Calculated properties

- Cs₂HfBr₂Cl₃I (space group Fmm2, orthorhombic): LDA (remark: doubtful: it includes the strain energy of another functional's geometry) enthalpy of mixing ΔH_mix from the I4mm end members Cs₂HfBr₅I and Cs₂HfCl₅I 3.265 meV per atom